Calculated properties

Tb2Ir2Sn in C2/c, no. 15, (11-3) facet
functional: r²SCAN
surface energy σ: 1.3 J m-2

Sc3Ga5O12 in Ia-3d, no. 230
functional: r²SCAN
separation between the STH level and the top of the valence band: 2.40 eV
self-trapping energy for holes: 0.66 eV
energy level above the VBM of a hole self-trapped on O: 2.40 eV

CdSiAsP in Cc, no. 9, V_Cd[0] center, Cd-rich conditions
functional: r2SCAN+rVV10
ΔE_f: 2.6 eV

Sr8Pd23MoO32 in I-4m2, no. 119
functional: HSE06
formation energy per atom: -1.2 eV/atom

LiZnVO4 in R3, no. 146
functional: r2SCAN+U
magnetization M: 0.0 μB/atom

CuSn2Sb3 in Cc, no. 9, (100) facet
functional: r2SCAN+rVV10
surface energy σ: 0.6 J m-2

ThMo2Ge2C in P4/mbm
functional: r2SCAN+rVV10
γ (most stable face and termination): 1.05 J m-2
WF of the most easily formed facet in its most stable termination: 4.40 eV

ordered Mg0.5Zn0.5Te0.5Se0.5 in R3m, no. 160
functional: DD-r2SCANH with spin-orbit coupling
E_g^dir − E_g (DD-r2SCANH): 0.00 eV

GaN, Zr_Ga center
functional: the study of a defect (r2SCAN, against HSE06's band edges)
formation energy of the defect with the Fermi level at mid-gap, under growth conditions that favour it: 0.73 eV

Ta2NbPt3 in Pmma, no. 51, V_Nb[0] center
functional: r²SCAN
vacancy-induced Δμ_tot: 0.00 μB

Pd13Se2 in P-1, no. 2, (001) facet
functional: RPBE
DFT-RPBE adsorption energy E_ad of molecularly adsorbed H2: -0.20 eV

Mo2O3 in R-3c
functional: r²SCAN
magnetization M: 0.0 μB/atom

Sc7Pt2S2 in C2/m, no. 12
functional: r²SCAN
D_calc: 5.62 g/cm^3
formation energy with respect to competing phases: 88 meV per atom
E_coh: 5.39 eV/atom
DOS(E_F): 0.67 per eV per atom

NaErCl4 in P2/c, no. 13
functional: DD-r2SCANH
remark: 4f levels left out
computed band gap: 8.3 eV

HfIr3 in Pm-3m
functional: r²SCAN
G-modulus: 168 GPa
Young modulus: 425 GPa

RaSr7Ta32O88 in P312, no. 149
functional: r²SCAN
formation energy per atom: -3.2 eV/atom

Ti3NiZn2 in P4/mmm, no. 123
functional: r²SCAN
D_calc: 6.23 g/cm^3
formation energy with respect to competing phases: 40 meV per atom
E_coh: 3.88 eV/atom
DOS(E_F): 0.43 per eV per atom

TmCuAgIn in F-43m
functional: r²SCAN
formation energy per atom: -0.4 eV/atom

Sc6SeS5 in C2/m, no. 12
functional: r²SCAN
computed band gap: 0.0 eV

MgBeTe2 in I-42d, (102) surface
functional: the study of adsorption in HSE06 (starting from r2SCAN+rVV10's structures)
hybrid-DFT (HSE06) adsorption energy for *O: 0.64 eV
hybrid-DFT (HSE06) adsorption energy for *S: 0.22 eV
E_ads(O) − E_ads(S) (HSE06): 0.42 eV

AgPSe in Pnma
functional: HSE06
computed band gap: 0.0 eV

chalcopyrite BeSnAs2 in I-42d, no. 122, gap: HSE06, wavelength: 589, thickness: 500
functional: r2SCAN with independent particles and HSE06's gap, at long wavelengths
n(0) (IPA): 3.29
Δn(ω→0) in the IPA: 0.158

Tl2BaO2 in R-3m, no. 166
functional: HSE06
computed band gap: 2.4 eV

AgMg2GaTe4 in I-42m, no. 121, (102) facet
functional: r2SCAN+rVV10
surface energy σ: 0.5 J m-2